Calculated properties

crystal & case & method & remark & indium-115 quadrupolar coupling C_Q [MHz] \\
\hline
low-density a-InGaZnO₄ model with ρ = 5.53 g·cm⁻³ & In atom (bonded to 6 O at 2.07 to 2.25 Å), quenched sample no. 5, free of defects & r2SCAN with semicore states & such values missed their lab check, which had only other elements; a learned potential made the glass; the sign means little, as η is near 1 & -165 \\